crystal  space group  system  method  remark  result
single gas-phase pair of neutral Na and K atoms  -  lowest electronic state found  scalar-relativistic r²SCAN  -  highest occupied one-electron energy level at an internuclear separation of 1.5 Å -3.31 eV; highest occupied one-electron energy level at an internuclear separation of 1.6 Å -3.28 eV; highest occupied one-electron energy level at an internuclear separation of 1.8 Å -3.22 eV; highest occupied one-electron energy level at an internuclear separation of 2 Å -3.18 eV; highest occupied one-electron energy level at an internuclear separation of 2.2 Å -3.12 eV; highest occupied one-electron energy level at an internuclear separation of 2.4 Å -3.07 eV
reaction SiH3Cl(g) → 3/4 Si(s) + 1/4 SiCl4(g) + 3/2 H2(g)  -  -  RPBE//rev-vdW-DF2  not checked against measurements  ΔE$_{rxn}$ (electronic) -0.01 eV; reaction Gibbs energy at 200 °C with all gaseous species at partial pressures of 1 bar -0.33 eV; reaction Gibbs energy at 300 °C with all gaseous species at partial pressures of 1 bar -0.39 eV; reaction Gibbs energy at 400 °C with all gaseous species at partial pressures of 1 bar -0.45 eV
freestanding (011)-oriented ZrO$_{2}$ thin film 8 cation layers thick, cut from the ferroelectric orthorhombic Pca2_1 phase  -  polar axis c, with 1 × (O added as a peroxide) on each face per 38 Å² cell, faces named by its polarization as cut  r²SCAN+rVV10  not checked against measurements; the film left that phase as it relaxed, and what it became depends on the search; the k-mesh can miss a band edge  ionization energy I at the face with positive polarization charge 6.37 eV; ionization potential of the negatively polarized surface 6.38 eV; electron affinity (positive polarization face) 2.40 eV; χ (P⁻ surface) 2.41 eV; calculated bandgap energy (counting any surface states) 4.0 eV
gas-phase dissociative electron attachment e⁻ + Al(nBu)Cl2 → Al(nBu)Cl + Cl⁻  -  -  B2GP-PLYP-D3(BJ)//ωB97X-D3(BJ)  not checked against measurements  thermodynamic threshold energy at 0 K 1.56 eV
aqueous oxidation of the Si-Si bond of Si(BH3⁻)(SiH3)(OH)-SiH3 (a cluster model of silicon with boron) by H2O2  -  3 further explicit waters, etchant at 1 mol/L, one-step oxidation  ωB97M-V/SMD//B3LYP-D4  this method missed its lab check  ΔE$_{elec}$ of the reactant complex vs. separated reactants -39.4 kJ mol⁻¹; electronic energy of the transition state relative to the separated reactants (2 Si-O bonds form, Si-Si breaks, O-O breaks and 5 H transfers) 74.8 kJ/mol; electronic energy of the product complex relative to the isolated reactants -570.5 kJ mol⁻¹
aqueous conversion of [Ga(C2H8N2)2(H2O)2]³⁺ (octahedral, singlet, ligand bound by 4 amine N) to [Ga(C2H8N2)(C2H9N2)(OH)(H2O)]³⁺ (trigonal bipyramidal, singlet, ligand bound by 3 amine N, protonated at amine N)  -  balanced by liquid water; ligand, in any protonation state: ethylenediamine  LC-ωPBE-D3(BJ)/SMD//B3LYP-D4 with no outer waters  not checked against measurements  ΔG°(25 °C) 21.0 kJ mol⁻¹
amorphous Al2O3 with 7.2 OH per nm²  -  reaction [C4H10O3P]* + Mo(CO)6 → [C4H10O3P]Mo(CO)5* + CO at a full inhibitor layer of butylphosphonic acid (bound by BuPO3H2 + OH* → PC4H10O3* + H2O; 5.4 per nm²), 1.11 nm² cell, gas at 10 Pa  transition-state theory on optB88-vdW//r²SCAN+rVV10  not checked against measurements; a higher saddle may lie on the way; from a constrained structure, not a true saddle; one patch of a glass that a learned potential made; the constraint may raise the top; the reference layer relaxed to a lower form; the slab has a lower form; with estimated vibrations  log10 of the net rate per site in s⁻¹ at 150 °C, for this reaction in the absence of competing ones -21.4; log10 of the net rate per site in s⁻¹ at 250 °C, for this reaction in the absence of competing ones -17.4; log10 of the net rate per site in s⁻¹ at 350 °C, for this reaction in the absence of competing ones -14.6
adsorbate-free anatase TiO$_{2}$(001)  -  etch step CHF3(g) → CF2 (near the surface, with no covalent bond to it) + F (on 1 Ti) + H (on 1 O) (CHF3 breaking its C-F bond), 1.28 nm² cell  r²SCAN+rVV10  not checked against measurements; a higher saddle may lie on the way; the saddle covers only a later part of the step; the saddle covers only part of the step  activation energy of the reverse reaction 0.17 eV
an O vacancy near the interface of amorphous Al2O3 on amorphous InGa3Zn2O8  -  0.7 Å into the amorphous Al2O3 from interface 1, total charge 0, reaction: the O vacancy + H2 → 2 H on its cations  HSE06  one path at one site in one model; the reactants have a lower arrangement; not checked against measurements  E$_{IS}$ − E(site⁰) − E(H$_{2}$, gas) 1.07 eV
B substituting for Si at the (101) twin boundary in MnP-type NiSi  -  one solute atom per 1.01 nm²  r2SCAN  not checked against measurements; the fracture surfaces are metastable  free-surface minus interface segregation energy per solute atom (Rice-Wang, negative = embrittling), with the most stable site on either fracture surface -0.60 eV; change in work of separation per area, solute in the most favourable surface site on either side of the fracture -0.10 J m-2; surface binding energy of the solute with respect to a substitutional site in bulk NiSi, most stable site on either fracture surface, negative for binding -0.76 eV
amorphous InGaZnO4 (cooled at 3 K/ps)  -  Ga atom (with a share of the trapped electrons; neighbours O at 1.88, 1.90 and 1.91 Å; nearest metal In at 2.66 Å; 3.06 Å from the defect) at interstitial H (charge -1; as a hydroxyl; nearest metals Ga at 2.4 Å, Zn at 2.5 Å, Zn at 2.9 Å, Zn at 2.9 Å and Ga at 3.1 Å)  HSE06 on r²SCAN geometries  such values missed their lab check; a learned potential made the glass; metals trap two of the electrons, and in HSE06 such forms are almost never as stable as charge +1  quadrupole interaction constant C_Q of the ⁷¹Ga nucleus 29.2 MHz; electric field gradient asymmetry parameter 0.07
amorphous SiO$_{2}$ network averaging 1/6 OH group per Si atom (model stoichiometry Si$_{36}$O$_{75}$H$_{6}$)  -  one CO molecule, at one cell's lowest site, centred 3.06 Å from the nearest atom of the undisturbed glass, closest contact C to H 2.16 Å  rev-vdW-DF2 on r²SCAN+rVV10 geometries  not checked against measurements; the glass is a bond-switching model  insertion energy (from the gas phase, negative when bound) -0.26 eV
gas-phase dissociative electron attachment e⁻ + HfCp2Br → HfCpBr + Cp⁻  -  -  PBE0-D3(BJ)//ωB97X-D3(BJ)  not checked against measurements; a ground state's spin is unsure  thermodynamic threshold energy at 0 K 2.85 eV
layered hexagonal phase of ZnO with a magnesium cation fraction of 16.7%, constrained to stay flat  -  stress-free, one quasi-random Zn40Mg8O48 cell  HSE06 on r²SCAN+rVV10 geometries  not checked against measurements  valence band edge relative to the wurtzite VBM, with levels aligned at the anions 0.10 eV; shift of the conduction band minimum from its wurtzite-phase value, referenced to the anions 0.08 eV
HfO2  Pca21  Ti on Hf's site next to interstitial O, in its lowest form at each charge  DD-r²SCAN  not checked against measurements  lowest principal elastic dipole moment at charge +2 and E$_{F}$ = E$_{v}$ (positive sign: defect expands the lattice) -5.2 eV; middle principal elastic dipole moment at charge +2, Fermi level at VBM (sign convention: positive expands the crystal) -0.2 eV; largest principal value of the elastic dipole tensor in charge state +2 with the Fermi level at the VBM (positive for lattice expansion) 15.1 eV
an interstitial N2 molecule in amorphous Ga2O3  -  at a site beside a void where it rests at charge 0 as an N2 molecule, with N bonded to no metal, and N bonded to no metal, Fermi level at the conduction band minimum, against N2 gas  DD-PBE0  a learned potential made the glass; not checked against measurements; without dispersion; one site in one model  defect formation energy, q = 0 0.76 eV
pristine molybdenum (110) substrate  -  N atom (bonded to 2 H and N, and to Mo of the surface; one of 2 alike) of intact adsorbed N2H4, coverage 0.89 per nm²  r²SCAN on r²SCAN+rVV10 geometries  -  Q$_{Bader}$ of N (ground state) -0.86 e; N Bader charge (core-hole state, incl. hole charge) -1.07 e; Bader electrons gained by the adsorbate upon core-hole creation (overestimates the charge transfer) 0.69
amorphous indium gallium zinc oxide with an atomic ratio of In:Ga:Zn = 1:3:2  -  Ga atom (neighbours O at 1.84, 1.85, 1.86 and 1.92 Å; nearest metal Zn at 2.82 Å; 4.86 Å from the defect) at an O vacancy holding one H (charge 0; as H on metal; the missing O was bonded to 1 Ga and 3 Zn; nearest metals Zn at 1.4 Å, Ga at 1.8 Å, Ga at 3.2 Å, Zn at 3.4 Å and Ga at 3.6 Å)  LAK on r²SCAN geometries  not checked against measurements; a learned potential made the glass; the isotropic part lacks core polarization; this form is never the stable one in HSE06  Fermi contact term of the ⁶⁹Ga nucleus 70.9 MHz; principal value of A(⁶⁹Ga) with the smallest magnitude 67.8 MHz; principal ⁶⁹Ga HFCC (middle in magnitude) 67.9 MHz; ⁶⁹Ga hyperfine coupling A$_{zz}$ (largest-magnitude principal value) 77.0 MHz
the reaction Cu(cyclo[CH2CH2CHCHCH2CHCHCH])(hfac)* → Cu(hfac)* + cyclo[CH2CH2CHCHCH2CHCHCH]* on Cu(111)  -  hfac: hexafluoroacetylacetonate  r²SCAN+rVV10//rev-vdW-DF2  the same calculation in rev-vdW-DF2 missed its lab check; no saddle, as the path falls straight to the products; the top lies below the separated reactants or products  E$_{a}$ along the proposed path (from the adsorbed reactant) -0.02 eV
Al(C2H5)3Cl + RuCl3 → Al(C2H5)2Cl + Ru(C2H5)Cl3 reaction with all species adsorbed on Al-terminated RuAl(100)  -  -  optB88-vdW//rev-vdW-DF2  the same calculation in rev-vdW-DF2 missed its lab check; a pose with a barely broken bond is lower; a bond is so stretched that an adsorbate may be little more than its pieces; close to its periodic image, so may depend on the cell's size; the barrier may be far too high, as the path may not begin at the reactant's lowest pose; only an estimate, as no saddle converged  reaction barrier referenced to the separately adsorbed reactants 1.08 eV
amorphous indium gallium zinc oxide with an atomic ratio of In:Ga:Zn = 1:1:4  -  random O atom, defect-free  r²SCAN with a full core hole  such values missed their lab check; a learned potential made the glass  ⟨E$_{onset}$⟩ of the O K edge (mean of 32 sites, σ$_{abs}$ = 0.25 Mb, broadening 1 eV, aligned to exp. ZnO peak) 532.11 eV; lowest site-resolved O K-edge NEXAFS onset (32 sites, threshold of 0.25 Mb, spectra broadened by 1 eV and calibrated to the experimental peak of ZnO) 531.26 eV; highest O K-edge XAS onset energy among 32 sites (at a cross section of 0.25 Mb, broadened by 1 eV, aligned to the experimental ZnO peak) 532.98 eV; 1σ scatter of the O K-edge XAS onset over 32 sites 0.44 eV; mean O K-edge onset energy of the 6 sites coordinated by 1 Ga and 2 Zn (at a cross section of 0.25 Mb, 1 eV broadening, aligned to the experimental ZnO peak) 532.09 eV; mean O K-edge onset energy of the 4 sites coordinated by 1 Ga and 3 Zn (at a cross section of 0.25 Mb, 1 eV broadening, aligned to the experimental ZnO peak) 532.53 eV
amorphous SiO$_{2}$ with a surface OH density of 4.1 nm⁻²  -  band of the bend of OH bonded to Si (mixed with the Si-O stretch of OH bonded to Si; motion of the slab's own bonds; the lower in wavenumber of 2 such; one mode per cell) at the reacting site before the step O-H* + SiMe3Cl → O-SiMe2Cl* + CH4, 1.5 nm² cell  r²SCAN+rVV10  such values missed their lab check in r2SCAN+rVV10; one small patch, and a learned potential made the glass; less sure, as it couples to atoms that were held  harm. freq. 830 cm^-1
clean (0001) surface of ruthenium  -  AlCl3 adsorbed on a full inhibitor layer of butanethiol (bound by BuSH → C4H9S* + ½ H2; 5.7 per nm²), less one molecule per cell,, 1.57 nm² cell  r²SCAN+rVV10  -  shortest chlorine–ruthenium distance, from the molecule to the surface 2.55 Å; shortest aluminum–ruthenium distance, from the molecule to the surface 2.48 Å; vertical position of the precursor's Al atom relative to the topmost non-hydrogen atom of the unperturbed layer, positive above -4.6 Å; net Bader charge of the adsorbed molecule -0.18 e
zinc blende GaN co-doped with 8.33% Ca and 8.33% Hf on the cation sites  -  stress-free, one quasi-random Ga40Ca4Hf4N48 cell  HSE06 on r²SCAN+rVV10 geometries  not checked against measurements  valence band edge relative to the wurtzite VBM, with levels aligned at the anions 0.17 eV; shift of the conduction band minimum from its wurtzite-phase value, referenced to the anions -0.14 eV